Task: estimate the r²SCAN result for HgRu2O6 [P-31m, #162].
Answer: ruthenium electric field gradient (Vzz) 3.66 ×10²¹ V/m², quadrupole asymmetry parameter for ruthenium 0.58, Ru quadrupolar coupling constant CQ (absolute value) 40.7 MHz, highest ν_NQR(Ru) 11.5 MHz, oxygen electric field gradient (Vzz) -6.64 ×10²¹ V/m² and quadrupole asymmetry parameter for oxygen 0.30